First-principles data

Compound & System & Functional & Remark & Result \\
\hline
silanol-terminated SiO$_2$ (α-cristobalite, (101) face) with 4.9 single ≡Si–OH sites per nm² & surface O atom (bonded to H and Si, and to Al of the adsorbate; 0.1 Å below the adsorbate-free surface's top heavy atom) beside the adsorbed product of the step O-AlMe2* + NH3 → O-AlMe(NH2)* + CH4 (earlier: AlMe3 monomer binds at O-H and loses Me as CH4), surface concentration Γ = 0.61 nm⁻² & r2SCAN ΔSCF on r2SCAN+rVV10 geometries & its lab check passed, but had no case like this; the product may have lower forms & O 1s core ionization energy (relative to the vacuum level of the surface with no adsorbate, calibrated using one experimental peak) 540.09 eV; O 1s BE shift from the substrate signal 2.12 eV; O 1s BE shift from the substrate line (initial-state part only) 1.78 eV; relaxation contribution to the O 1s chemical shift with respect to the substrate peak 0.34 eV \\
a-Al$_2$O$_3$ with OH coverage of 7.2 nm⁻² & surface O atom (bonded to 3 Al; accepting an H bond from O; 2.9 Å below the adsorbate-free surface's top heavy atom) beside intact adsorbed SiF2, surface concentration Γ = 0.90 nm⁻² & r2SCAN ΔSCF on r2SCAN+rVV10 geometries & its lab check passed, but had no case like this; one small patch, and a learned potential made the glass; the surface is metastable, as it has a lower form; a bond of the surface opens & O 1s core ionization energy (relative to the vacuum level of the surface with no adsorbate, calibrated using one experimental peak) 535.99 eV; O 1s BE shift from the substrate signal -0.04 eV; O 1s BE shift from the substrate line (initial-state part only) -0.16 eV; relaxation contribution to the O 1s chemical shift with respect to the substrate peak 0.12 eV \\
a-InGaZnO$_4$ with OH coverage of 6.9 nm⁻² & surface O atom (bonded to H and 2 Zn; accepting an H bond from O; 1.8 Å below the surface's top heavy atom; one of 2 alike) & PBEsol ΔSCF on r2SCAN+rVV10 geometries & its lab check passed, but had no case like this; one small patch, and a learned potential made the glass; the surface is metastable, as it has a lower form & O 1s XPS binding energy on the vacuum scale with single-line experimental calibration 536.49 eV; O 1s BE shift from the substrate signal 1.84 eV \\
hydroxylated monoclinic HfO2(-111), with 2.3 terminal OH and 2.3 bridging OH per nm² & surface O atom (bonded to O and 3 Hf; 2.2 Å below the adsorbate-free surface's top heavy atom; one of 2 alike) beside reacted ClF3 (split into ClF2 (on Hf) and F (on Hf)), coverage 0.76 per nm² & PBEsol ΔSCF on r2SCAN+rVV10 geometries & its lab check passed, but had no case like this; other products may be lower; less sure, as electrons probably drifted into a level that the hole pulls down & O 1s core ionization energy (relative to the vacuum level of the surface with no adsorbate, calibrated using one experimental peak) 537.55 eV; O 1s BE shift from the substrate signal 2.20 eV \\
Si0.5Ge0.5(100), with OH on each dimer's Si and H on its Ge, on alternate sides of the row & surface O atom (bonded to Si, and to Mo of the adsorbate; level with the adsorbate-free surface's top heavy atom) beside the adsorbed product of the step O-H* + MoO2Cl2 → O-MoO2Cl* + HCl, coverage 0.82 per nm² & r2SCAN ΔSCF on r2SCAN+rVV10 geometries & its lab check passed, but had no case like this; one random arrangement of the alloy; the product may have lower forms; less sure, as electrons probably drifted into a level that the hole pulls down & O 1s core ionization energy (relative to the vacuum level of the surface with no adsorbate, calibrated using one experimental peak) 536.46 eV \\